Compound & Space group & Case & Functional & Remark & Result & experimental value \\
\hline
RbNbB2O6 & Pmn21 & - & HSE06 & - & high-frequency dielectric constant ε∞ 3.02; index of refraction (n) 1.74; Δn 0.041; R (below Eg) 0.073; electronic polarisability 13.5 Å³ per formula unit & RbNbB2O6 (phase not stated): refractive index = 1.802 (at 589 nm, greatest principal value) \\
InTeS & #14 & - & r²SCAN + spin-orbit coupling & The undoped crystal's own electrons and holes change the coefficient by 10 μV/K or more up to 10¹⁹ per cm³ at 300 K, up to 10²⁰ at 600 K and up to 10²⁰ at 900 K, and the second set's often at heavier doping and lower temperature too. Those values hang on the gap, and on giving electrons and holes the same relaxation time. r2SCAN usually makes a gap too narrow. HSE06 gives these bands a gap of 0.46 eV & thermoelectric power of the undoped crystal along its least conducting principal axis at 300 K -287 uV/K; thermoelectric power of the undoped crystal along its least conducting principal axis at 600 K -232 uV/K; thermoelectric power of the undoped crystal along its least conducting principal axis at 900 K -215 uV/K & - \\
ReTe2 & #2 & - & r²SCAN+rVV10 & - & calculated direct gap Eg^dir 0.90 eV; calculated band gap including spin-orbit coupling 0.48 eV & - \\
BaSrMg2Si2 & P4mm & at 600 K & r2SCAN & metallic, and in good metals electrons carry most of the heat; the lattice part leaves out scattering by electrons, so may be too high & κL along a 2.0 W m⁻¹ K⁻¹; lattice contribution to the b-axis thermal conductivity 2.0 W m⁻¹ K⁻¹; κph ∥ c 1.2 W m⁻¹ K⁻¹ & - \\
Ga2SiSe & #122 & electrons & HSE06 + spin-orbit coupling & - & largest ratio of power factor to scattering time at 300 K 17 ×10¹⁰ W/(m K² s); largest ratio of power factor to scattering time at 600 K 61 ×10¹⁰ W/(m K² s); largest ratio of power factor to scattering time at 900 K 120 ×10¹⁰ W/(m K² s) & - \\
GaCr4Se8 & #216 & absolute temperature 600 K & r2SCAN & - & third- to second-order force ratio F3/F2 in percent at classical thermal displacements 26; percentage of the inverse lifetime of heat-carrying phonons due to four-phonon collisions 12; percent of lattice heat conduction due to interband phonon tunneling 5 & - \\
AgFeOSe & #129 & - & r2SCAN & has imaginary modes; without LO-TO splitting & ω_max(Γ) 548 cm^-1 & - \\
K2HgSnSe4 & #121 & - & r²SCAN+rVV10 & - & E_form -0.88 eV atom⁻¹ & - \\
YPtP & P-6m2 & - & PBEsol + spin-orbit coupling & - & plasma energy ħω_p along a 4.3 eV; c-axis plasma frequency 4.3 eV & - \\
Ni(O2)F & #20 & absolute temperature 300 K & r²SCAN+U & - & median free path ℓ of the phonons that carry heat 5.5 nm; median vg of heat-carrying phonons 3.4 km/s; κ-weighted median phonon relaxation time 1.5 ps & - \\
Y2VO4(AsO4) & #119 & - & r2SCAN & signs depend on the cell's orientation & r13 (electronic contribution) -0.35 pm/V; r51 (electronic contribution) -0.30 pm/V & - \\
Ti2GeSi3 & #59 & - & r2SCAN & - & dν/dP of the highest-wavenumber mode 4.7 cm-1/GPa; −∂ln ν/∂ln V for the topmost phonon mode 1.43; lowest mode Grüneisen constant from 50 cm-1 upwards 0.95; modulus of volume elasticity 124 GPa & - \\